Computed values

* Cd3BeS4 in P-43m, S vacancy: DD-RSH-CAM transition level ε(2+/0) measured from the VBM 1.61 eV, transition level ε(2+/0) measured down from the CBM 1.68 eV
* ferroelectric orthorhombic HfO2, Ta replacing Hf (Ta_Hf): DFT (r2SCAN) (remark: some electrons of Ta_Hf(-4) may be the host's own; some electrons of Ta_Hf(-5) may be the host's own; Ta_Hf(-5) may not be converged) transition level ε(4-/5-) measured from the VBM 4.88 eV